Simulation summary

KBe2BO3Br2 in R32 | SCAN | m_e*: 0.43 m_e